Computed values

| Crystal | Symmetry | Case | Method | Remark | Result |
|---|---|---|---|---|---|
| sapphire (Al2O3) | - | substitutional Tc on the Al site (Tc_Al), most stable configuration of each charge state | HSE06 | the supercell may bias an open shell's anisotropy; not checked against measurements | ΔE_form at ε_vol = -1.5% (hydrostatic), q = +1, E_F at VBM 172 meV; ΔE_form at ε_vol = +1.5% (hydrostatic), q = +1, E_F at VBM -164 meV; strain-induced shift in formation energy under -2% in-plane biaxial strain on (001), q = +1, E_F = E_VBM 417 meV; strain-induced shift in formation energy under +2% in-plane biaxial strain on (001), q = +1, E_F = E_VBM -188 meV; change in defect formation energy at -1% strain under uniaxial stress along [100] for charge state +1, most favorable orientation, Fermi level at the VBM 73 meV; change in defect formation energy at +1% strain under uniaxial stress along [100] for charge state +1, most favorable orientation, Fermi level at the VBM -33 meV |
| HfZrO4 | Pc | substitutional Y on the Hf site paired with substitutional W on the Hf site (Y_Hf–W_Hf), ordered alloy, ground-state structure in each charge state | HSE06 | not checked against measurements | ΔE_form at ε_vol = -1.5% (hydrostatic), q = +1, E_F at VBM 41 meV; ΔE_form at ε_vol = +1.5% (hydrostatic), q = +1, E_F at VBM -64 meV; strain-induced shift in formation energy under -2% in-plane biaxial strain on (001), q = +1, E_F = E_VBM 74 meV; ΔE_f (q = +1, E_F = E_VBM) at -1% strain under uniaxial stress along [100] 43 meV; ΔE_f (q = +1, E_F = E_VBM) at +1% strain under uniaxial stress along [100] -55 meV |
| 4H-SiC | - | C vacancy defect paired with substitutional Ga on the Si site (Vac_C–Ga_Si), most stable configuration of each charge state | HSE06 | not checked against measurements | ΔE_form at ε_vol = -1.5% (hydrostatic), q = +1, E_F at VBM 40 meV; ΔE_form at ε_vol = +1.5% (hydrostatic), q = +1, E_F at VBM -50 meV; strain-induced shift in formation energy under -2% in-plane biaxial strain on (001), q = +1, E_F = E_VBM 76 meV; strain-induced shift in formation energy under +2% in-plane biaxial strain on (001), q = +1, E_F = E_VBM -33 meV; change in defect formation energy at -1% strain under uniaxial stress along [100] for charge state +1, most favorable orientation, Fermi level at the VBM 66 meV; change in defect formation energy at +1% strain under uniaxial stress along [100] for charge state +1, most favorable orientation, Fermi level at the VBM 1 meV |
| HfSiO4 | I41/amd | N on O's site next to Y on Hf's site, in its lowest form at each charge | HSE06 | the supercell may bias an open shell's anisotropy; not checked against measurements | change in defect formation energy at -1.5% volumetric strain under hydrostatic deformation, charge state 0 248 meV; change in defect formation energy at +1.5% volumetric strain under hydrostatic deformation, charge state 0 -244 meV; strain-induced shift in formation energy under -2% in-plane biaxial strain on (001), charge state q = 0 462 meV; strain-induced shift in formation energy under +2% in-plane biaxial strain on (001), charge state q = 0 -415 meV; change in defect formation energy at -1% strain under uniaxial stress along [100] for charge state 0, most favorable orientation 71 meV; change in defect formation energy at +1% strain under uniaxial stress along [100] for charge state 0, most favorable orientation -139 meV |
| monoclinic HfO2 | P21/c | Si on Hf's site next to interstitial Li, in its lowest form at each charge | HSE06 | not checked against measurements | ΔE_form at ε_vol = -1.5% (hydrostatic), q = +1, E_F at VBM -89 meV; ΔE_form at ε_vol = +1.5% (hydrostatic), q = +1, E_F at VBM 76 meV; strain-induced shift in formation energy under -2% in-plane biaxial strain on (001), q = +1, E_F = E_VBM -570 meV; strain-induced shift in formation energy under +2% in-plane biaxial strain on (001), q = +1, E_F = E_VBM 414 meV; ΔE_f (q = +1, E_F = E_VBM) at -1% strain under uniaxial stress along [100] -92 meV; ΔE_f (q = +1, E_F = E_VBM) at +1% strain under uniaxial stress along [100] 93 meV |
| InP | - | substitutional Cr on the In site (Cr_In), most stable configuration of each charge state | HSE06 | - | change in defect formation energy at -1.5% volumetric strain under hydrostatic deformation, charge state 0 -74 meV; change in defect formation energy at +1.5% volumetric strain under hydrostatic deformation, charge state 0 69 meV; formation energy shift for q = 0 under -2% in-plane biaxial strain on (001), energetically preferred orientation -201 meV; formation energy shift for q = 0 under +2% in-plane biaxial strain on (001), energetically preferred orientation 16 meV; change in defect formation energy at -1% strain under uniaxial stress along [110] for charge state 0, most favorable orientation -36 meV; change in defect formation energy at +1% strain under uniaxial stress along [110] for charge state 0, most favorable orientation -24 meV |
| β-Ga2O3 | C2/m | Be on Ga's site next to interstitial Li, in its lowest form at each charge | HSE06 | not checked against measurements | change in defect formation energy at -1.5% volumetric strain under hydrostatic deformation, charge state 0 15 meV; change in defect formation energy at +1.5% volumetric strain under hydrostatic deformation, charge state 0 -16 meV; strain-induced shift in formation energy under -2% in-plane biaxial strain on (001), charge state q = 0 -16 meV; strain-induced shift in formation energy under +2% in-plane biaxial strain on (001), charge state q = 0 6 meV; change in defect formation energy at -1% strain under uniaxial stress along [100], charge state 0 87 meV; change in defect formation energy at +1% strain under uniaxial stress along [100], charge state 0 -89 meV |